Computed values

A (100) slab of Ti<sub>3</sub>Ta intermetallic (space group #44) (slab thickness = 4.2 Å) was studied in rev-vdW-DF2, where its electronic density of states near the Fermi level (within about 0.2 eV) equals 1.540 states/eV per atom.